Computed values

crystal, space group, method, result
PtFe2Hf8, C2/m, DFT-r2SCAN, states at Fermi level with spin-orbit coupling 0.75 per eV per atom; cohesive energy with spin-orbit coupling 5.85 eV/atom
Pt5Pd6Fe, Immm, DFT-r2SCAN, states at Fermi level with spin-orbit coupling 1.07 per eV per atom
CsNa2Te2, P21/m, r2SCAN+rVV10, states at Fermi level with spin-orbit coupling 0.06 per eV per atom
PtIrYGe2, P4/nmm, DFT-r2SCAN, states at Fermi level with spin-orbit coupling 0.36 per eV per atom
SnGaSr, P-6m2, DFT-r2SCAN, states at Fermi level with spin-orbit coupling 0.37 per eV per atom
PtLa3Si3, Imm2, DFT-r2SCAN, states at Fermi level with spin-orbit coupling 0.58 per eV per atom; cohesive energy with spin-orbit coupling 5.35 eV/atom
ordered NiSb0.75As0.25, P-6m2, DFT-r2SCAN, states at Fermi level with spin-orbit coupling 0.47 per eV per atom
La6SbSe2S3, C2/m, r2SCAN+rVV10, states at Fermi level with spin-orbit coupling 0.46 per eV per atom
Ag2MnSbS4, Pmn21, DFT-r2SCAN, states at Fermi level with spin-orbit coupling 0.07 per eV per atom
TlNa2, C222_1, DFT-r2SCAN, states at Fermi level with spin-orbit coupling 0.16 per eV per atom
InAu6V, P4/mmm, DFT-r2SCAN, states at Fermi level with spin-orbit coupling 0.46 per eV per atom
GaPd2U, Pnma, DFT-r2SCAN, states at Fermi level with spin-orbit coupling 0.72 per eV per atom
AuAg4Pd4, I4/mmm, DFT-r2SCAN, states at Fermi level with spin-orbit coupling 0.35 per eV per atom
AlMn8Hf3, Cm, DFT-r2SCAN, states at Fermi level with spin-orbit coupling 0.69 per eV per atom; cohesive energy with spin-orbit coupling 4.10 eV/atom
Ba7Al4Sb9, Pmmn, r2SCAN+rVV10, states at Fermi level with spin-orbit coupling 0.03 per eV per atom
Ta6W5Ir, Immm, DFT-r2SCAN, states at Fermi level with spin-orbit coupling 0.42 per eV per atom; cohesive energy with spin-orbit coupling 7.70 eV/atom
CaRuPtGe2, I-4m2, DFT-r2SCAN, states at Fermi level with spin-orbit coupling 0.28 per eV per atom
AuGd2, Pnma, DFT-r2SCAN, states at Fermi level with spin-orbit coupling 0.74 per eV per atom
InAu2Ba, Pnma, DFT-r2SCAN, states at Fermi level with spin-orbit coupling 0.29 per eV per atom
MgHfGa2, P4/mmm, DFT-r2SCAN, states at Fermi level with spin-orbit coupling 0.29 per eV per atom
WNb2TaTe8, Imm2, r2SCAN+rVV10, states at Fermi level with spin-orbit coupling 0.23 per eV per atom
NpCo2Ge2, I4/mmm, DFT-r2SCAN, states at Fermi level with spin-orbit coupling 0.52 per eV per atom
ScNiIr2, P4/mmm, DFT-r2SCAN, states at Fermi level with spin-orbit coupling 0.74 per eV per atom; cohesive energy with spin-orbit coupling 5.90 eV/atom
BiIn2Pd2, P4/mbm, DFT-r2SCAN, states at Fermi level with spin-orbit coupling 0.40 per eV per atom